Calculated properties

1. BaTa$_{4}$O$_{11}$ (barium tantalum oxide) [R32, no. 155]: HSE06 calculated least direct gap 4.99 eV, calculated band gap with spin-orbit coupling 4.69 eV, calculated least direct gap with spin-orbit coupling 4.91 eV